Calculated properties

## bare Co(0001) surface, C atom (bonded to 2 N, and to Co of the surface) of intact adsorbed 1,3-dimethylimidazol-2-ylidene, adsorbed at a surface density of 1.19 × 10¹⁴ per cm²
r²SCAN on r²SCAN+rVV10 geometries results
Q_Bader of C (ground state): 0.78 e
Bader charge of C with the core hole (hole charge included): -0.15 e
adsorbate's uptake of Bader electrons in response to core ionisation (overstates the charge transfer): 0.83

## Ge–Si bond scission in aqueous GeH2(OH)-SiH3, a molecular model of SiGe, by H2O with the aid of H3PO4, explicit solvation by 3 extra waters, 1 molar etchant, direct channel, not via an adduct
r²SCAN-D4/SMD//B3LYP-D4 results
remark: this method missed its lab check
Gibbs free energy of association of the separated reactants into the reactant complex at 25 °C: 16.6 kJ mol⁻¹
first-step Gibbs energy barrier relative to the infinitely separated reactants (Ge–O bond making, Ge–Si bond breaking and H transfer, 25 °C): 160.0 kJ mol⁻¹
Gibbs free energy change from the separated reactants to the bond-cleaved intermediate bearing a new group on the central atom at 25 °C: 147.5 kJ mol⁻¹
G_rel of the 2nd TS (3 H transfers, T = 25 °C, zero at isolated reactants): 145.0 kJ mol⁻¹
relative free energy of the product complex (PC) at 25 °C, with the sum of the isolated reactants set to zero: -0.5 kJ mol⁻¹

## (2×2)-O/Ru(0001) (0.25 ML, hcp hollow), P atom (bonded to 3 Cl, and to Ru of the surface) of intact adsorbed PCl3, adsorbed at a surface density of 0.99 × 10¹⁴ per cm²
RPBE ΔSCF on r²SCAN+rVV10 geometries results
remark: not checked against measurements; at best metastable, as a reacted form is lower
work-function-corrected P 2p3/2 binding energy shift vs. P with 3 bonded Cl neighbours in PCl3 vapour (Φ of the adsorbate-free surface added): -2.62 eV

## Br-terminated Ge(111) with one Br per top-layer Ge atom, etch step (*Ge)2GeBr2 + H2O(g) → (*Ge)GeBr2(OH) + *GeH (H2O breaking the Ge-Ge back bond; once the site has reacted with 1 Br2), lateral cell area of 1.25 nm²
rev-vdW-DF2//r²SCAN+rVV10 results
remark: r2SCAN+rVV10 missed its lab check on barriers; a barrierless path may exist; a higher saddle may lie on the way; an adsorbed atom starts beneath the surface; includes the strain of a crowded layer; other bonds change too; the saddle covers only a later part of the step; the saddle covers only part of the step
energy barrier for the back reaction: 0.88 eV